First-principles data

| formula | symmetry | system | functional | result |
|---|---|---|---|---|
| KCuH2S2 | #115 | at a pressure of 8 GPa | PBE+D3(BJ) | volume 13.9 A^3/atom |
| Cs2NiO2 | #139 | - | HSEsol | theoretical band gap 3.87 eV |
| ZrOS | #119 | - | PBE | theoretical band gap 0.31 eV |
| Ca6Y2Cr4O15 | C2 | - | PBE+U | E_f -2.94 eV/atom |